First-principles data

PET-MAD (a learned potential, unrelaxed) run on S_Si at the a-Ti0.50(Si,Ge)0.50/Si0.5Ge0.5 contact (sample 16, plane 1, site 2, neighbors: 2 Ti, 2 Ge, 1 Si) finished: E_seg relative to the bulk = -1.50 eV
r2SCAN (our DFT code, on VASP's structure) run on sample 1 of the contact of amorphous Ti0.50Si0.50 on silicon with Si replaced by B at plane 5, site 1 (4 Si neighbours) finished: E_seg relative to the bulk = -0.552 eV, change in electron barrier height (ΔΦ_B,n) = 0.840 eV